At the HSE06 on r2SCAN+rVV10 geometries level, layered hexagonal AlN co-doped with 4.17 cat% Mg and 4.17 cat% Zr, held flat (fully relaxed Al44Mg2Zr2N48 supercell, one special quasi-random structure) (remark: not checked against measurements) shows a total energy difference with respect to the wurtzite phase of 180.0 meV per formula unit. According to HSE06 on r2SCAN geometries, 4H-SiC:Sb (P63mc, 1.56% of Si sites, [Sb] = 7.6×10²⁰ cm⁻³) (dopants: neutral and periodic, site: hexagonal, neighbors: 4 C, lattice: undoped r2SCAN, site symmetry: 3m, SOC: off) (remark: not checked against measurements; another form is close in energy, and other methods may prefer it) has an electron–dopant coupling strength (RMS matrix element × cell volume, Δk = 1.18 Å⁻¹, 0.00 eV from the CB edge) of 3 eV Å³.